Simulation summary

| Formula | System | Method | Remark | Result |
|---|---|---|---|---|
| HfO2 (amorphous, 6.7 surface F per nm²) | reaction MoO2Cl2 → MoO2Cl* + Cl* at a full inhibitor layer of (dimethylamino)trimethylsilane (bound by SiMe3(NMe2) + F* → C2H6N* + SiC3H9F; 2.5 per nm²), less one molecule per cell,, 1.19 nm² supercell | HSE06-D3(BJ)//r²SCAN+rVV10 | not checked against measurements; one patch of a glass that a learned potential made; the slab has a lower form | transition-state energy relative to the separated reactants -0.59 eV; reaction barrier from the adsorbed state 0.90 eV; ΔETS, inhibited minus uninhibited surface, each at its best site 0.47 eV; ΔE, separated reactants → adsorbed products -1.19 eV |
| bare W(110) | reaction Mo(C6H6)2 → Mo(C6H6)* + C6H6* at a full inhibitor layer of butanethiol (bound by BuSH → C4H9S* + ½ H2; 6.1 per nm²), 1.48 nm² cell | rev-vdW-DF2//r²SCAN+rVV10 | not checked against measurements; a structure isn't fully relaxed; from a constrained structure, not a true saddle; the inhibitors move aside, over an unknown barrier | transition-state energy relative to the separated reactants 8.57 eV; ΔETS, inhibited minus uninhibited surface, each at its best site 11.69 eV |